amorphous HfO2 at 6.7 OH·nm⁻² bearing the O-MoH(C5H5)2* species left when Cp2MoH2 reacts with O-H* and gives off H2, reaction MoH(C5H5)2* + H2 → MoH2(C5H5)* + CpH, supercell area 1.19 nm², p_gas = 10 Pa
functional: transition-state theory on r²SCAN+rVV10
remark: not checked against measurements; a lower path may exist; one patch of a glass that a learned potential made; the reference surface relaxed to a lower form; with estimated vibrations
log10 of the net rate per site in s⁻¹ at 150 °C, for this reaction in the absence of competing ones: -16.1
log10 of the net rate per site in s⁻¹ at 250 °C, for this reaction in the absence of competing ones: -12.2
log10 of the net rate per site in s⁻¹ at 350 °C, for this reaction in the absence of competing ones: -9.6
log10 of the net rate per site in s⁻¹ at 450 °C, for this reaction in the absence of competing ones: -7.7